r²SCAN gives Rh6InGa5 (Cmmm) an electric field gradient (EFG) V_zz at indium nuclei of -0.62 ×10²¹ V/m², a quadrupole asymmetry parameter for indium of 0.96, an In NQCC (absolute value) of 11.5 MHz and a highest zero-field quadrupole resonance frequency of the In nuclei of 1.77 MHz.

r2SCAN+rVV10 gives C20H16Cl2O4S2 (#2) an electric field gradient (EFG) V_zz at sulfur nuclei of 0.79 ×10²¹ V/m², a quadrupole asymmetry parameter for sulfur of 0.89, a S NQCC (absolute value) of 1.33 MHz, a highest zero-field quadrupole resonance frequency of the S nuclei of 0.750 MHz, an electric field gradient (EFG) V_zz at chlorine nuclei of 34.8 ×10²¹ V/m² and a quadrupole asymmetry parameter for chlorine of 0.12.